Compound  Theory  Remark  d_TS(Si-Cl), breaking bond [Å]  Rigid-slab imaginary frequency at the first-order saddle point, given as a positive number [1/cm]  net QTAIM charge on the adsorbate in the transition state [e]  Change in forward activation energy on including zero-point energy [eV]
the reaction cyclo[C(CH2CH3)(SiCl2)CHCHCHCH]* → cyclo[C(CH2CH3)(SiCl)CHCHCHCH]* + Cl* on Si-terminated CoSi2(111)  rev-vdW-DF2  -  2.82  77  -1.41  0.00
dissociation of adsorbed SiCl2 into adsorbed SiCl and Cl on Ni/Si-terminated NiSi(010) (b < a < c setting)  rev-vdW-DF2  the surface itself rearranges  2.30  43  -0.14  -0.02
reaction SiCl* → Cl* + Si* on Si-terminated hexagonal MoSi2(10-11)  rev-vdW-DF2  -  2.51  99  -0.44  -0.02
the reaction SiClF3* → SiF3* + Cl* on Si-terminated Mo5Si3(110)  rev-vdW-DF2  -  2.19  80  -0.27  -0.02